Simulation summary

Calculations on Mg2Cd2HgSe5 in P3m1 (+1.5% biaxial strain in the (11-20) plane) with MACE-MPA-0 (machine-learned potential) yield an atomic volume of 30 A^3/atom.

Calculations on Mg2ZnO3 in C2/m (C2/m order with 50% unlike pairs) with r²SCAN yield a calculated E_gap of 3.4 eV.

With PET-MAD-S 1.6+D3(BJ) (machine-learned potential), we obtain for InGa2As3 in Cm an atomic volume of 24 A^3/atom.

With HSEsol, we obtain for CdZnS2 in P-4m2 a calculated E_gap of 2.5 eV.